r2SCAN run on Li3VOF5 (P1), Va_Li^{0} (site 1 of 3), 30-atom cell, from the pure elements finished: formation energy = 4.17 eV
r2SCAN run on HfRhAs (Pnma), (001) surface, 11.3 Å film finished: mean NN distance = 2.566 Å, film thickness t from the outermost nuclear positions = 9.898 Å, minimum distance between any two atoms = 2.449 Å
LDA run on Au5Ag6Ga (Immm), (001) surface, 6.0 Å film finished: work function Φ = 4.98 eV
sX-LDA run on PdSnS4 (C2/m), P_S (next to 1 Pd and 2 Sn), 1 in 36 finished: largest atomic spin magnetic moment = 0.211 μ_B
r2SCAN run on Ag2SnTe3 (Cmc2_1), (110) surface, 20.2 Å film finished: VBM depth below vacuum = 5.08 eV
r2SCAN run on ordered Ge0.6Si0.4 (Imm2), Si_i^{0}, 30-atom cell finished: computed gap between the highest occupied and lowest unoccupied levels = 0.000 eV
r2SCAN run on YHfB4 (P-3m1), Zr_Hf, 1 in 9 finished: unit-cell edge length a = 3.202 Å, c lattice constant = 7.394 Å, mean distance between the dopant and its 12 nearest neighbours = 2.529 Å, relative variation of the volume per atom = 0.235 %
PBEsol run on MoSi2 (molybdenum disilicide), slab cut parallel to the (001) plane, about 8 Å thick, with As for the outermost Si finished: mean NN distance = 2.608 Å, thickness excluding van der Waals radii = 6.703 Å, dNN between a substituted site and the rest of the film = 2.667 Å
PBEsol run on LiNbO3-type zinc metatitanate (R3c), Cd_Ti, 1 in 8 finished: total spin magnetic moment of the cell = 2 μ_B, largest atomic spin magnetic moment = 0.207 μ_B
r2SCAN run on SrTiF6 (strontium hexafluorotitanate) (Fm-3m), (001) surface, 12.8 Å film finished: conduction band minimum below the vacuum level = 4.22 eV
r2SCAN run on CaAl4 (I4/mmm), La substituting for Ca, 1 in 9 finished: unit-cell edge length a = 4.343 Å, c lattice constant = 11.16 Å, mean distance between the dopant and its 16 nearest neighbours = 3.432 Å, relative variation of the volume per atom = 0.130 %
r2SCAN run on Cd2Hg3Zn2Te7 (Cm), Cl_Te (site 3 of 7), 1 in 21 finished: unit-cell edge length a = 8.012 Å, lattice parameter b = 4.629 Å, c lattice constant = 25.97 Å, mean distance between the dopant and its 4 nearest neighbours = 3.344 Å, relative variation of the volume per atom = 2.473 %